Q: What does PET-OMAD-S (machine-learned potential) give for ordered W0.6Mo0.4 (No. 12)?
A: The formation energy per atom is -0.01 eV atom⁻¹.